First-principles data

HgZnS2 in Pm, neutral S-on-Hg antisite (site 1 of 3), 24-atom cell, from the pure elements by PET-OMat-S (machine-learned potential) => defect formation enthalpy ΔHf 1.42 eV
Pd14AuBi in P4/mmm, neutral Bi-on-Pd antisite (site 5 of 5), 32-atom cell, from the pure elements by GGA-PBEsol => defect formation enthalpy ΔHf -0.69 eV
Au2Cu2SnSb in I4mm, neutral Sn on the Sb site, supercell size: 30 atoms, reference: pure elements by GGA-PBEsol => defect formation enthalpy ΔHf -0.24 eV
NaFe2BiO6 in R3, neutral vacancy on the Fe sublattice (site 1 of 2), supercell size: 40 atoms, reference: pure elements by HSE (remark: doubtful: it includes the strain energy of another functional's geometry) => defect formation enthalpy ΔHf 7.47 eV